According to r²SCAN, Ga2MnS3Se in P1 (at 600 K) has a frequency at which the normalised accumulated lattice thermal conductivity for 100 nm crystallites reaches 50% of 51 cm-1 and a frequency at which the normalised accumulated lattice thermal conductivity for 100 nm crystallites reaches 90% of 90 cm-1.